Calculated properties

Task: estimate the DFT (r2SCAN) result for Ca3In (P63/mmc).
Answer: reflectivity at 450 nm 44 %, reflectivity at 550 nm 52 %, reflectivity at 633 nm 70 % and reflectivity at 650 nm 71 %

Task: estimate the DFT (r2SCAN) result for tetragonal Mg₄NSb₂ (I4/mmm).
Answer: reflectivity at 450 nm 33 %, reflectivity at 550 nm 23 %, reflectivity at 633 nm 19 % and reflectivity at 650 nm 18 %

Task: estimate the DFT (r2SCAN) result for orthorhombic ScMnRu intermetallic (Imma).
Answer: reflectivity at 450 nm 57 %, reflectivity at 550 nm 56 %, reflectivity at 633 nm 58 % and reflectivity at 650 nm 58 %

Task: estimate the DFT (r2SCAN) result for monoclinic HO₄Ra₅ (C2/m).
Answer: reflectivity at 450 nm 9 %, reflectivity at 550 nm 6 %, reflectivity at 633 nm 3 % and reflectivity at 650 nm 2 %

Q: What does DFT (r2SCAN) give for MgNi3Sn2 (P6/mmm)?
A: The reflectivity at 450 nm is 41 %, the reflectivity at 550 nm is 49 %, the reflectivity at 633 nm is 53 % and the reflectivity at 650 nm is 54 %.

Task: estimate the DFT (r2SCAN) result for orthorhombic Hf₄IrGa₃ intermetallic (Pmm2).
Answer: reflectivity at 450 nm 47 %, reflectivity at 550 nm 50 %, reflectivity at 633 nm 55 % and reflectivity at 650 nm 56 %

Task: estimate the DFT (r2SCAN) result for monoclinic Y₂PdSn intermetallic (P2₁/m).
Answer: reflectivity at 450 nm 38 %, reflectivity at 550 nm 51 %, reflectivity at 633 nm 54 % and reflectivity at 650 nm 55 %

Q: What does DFT (r2SCAN) give for orthorhombic La₃Mg₂Au₃In intermetallic (Amm2)?
A: The reflectivity at 450 nm is 55 %, the reflectivity at 550 nm is 61 %, the reflectivity at 633 nm is 62 % and the reflectivity at 650 nm is 62 %.

Q: What does DFT (r2SCAN) give for Y2MgCu3 (P-3m1)?
A: The reflectivity at 450 nm is 33 %, the reflectivity at 550 nm is 50 %, the reflectivity at 633 nm is 57 % and the reflectivity at 650 nm is 57 %.

Q: What does DFT (r2SCAN) give for orthorhombic LaIrPd intermetallic (Imma)?
A: The reflectivity at 450 nm is 51 %, the reflectivity at 550 nm is 55 %, the reflectivity at 633 nm is 59 % and the reflectivity at 650 nm is 60 %.

Q: What does DFT (r2SCAN) give for tetragonal NbW₄Mo₅ intermetallic (P4/mmm)?
A: The reflectivity at 450 nm is 56 %, the reflectivity at 550 nm is 54 %, the reflectivity at 633 nm is 58 % and the reflectivity at 650 nm is 59 %.

Task: estimate the DFT (r2SCAN) result for tetragonal Zr₂RhIn intermetallic (P4/mmm).
Answer: reflectivity at 450 nm 49 %, reflectivity at 550 nm 48 %, reflectivity at 633 nm 52 % and reflectivity at 650 nm 52 %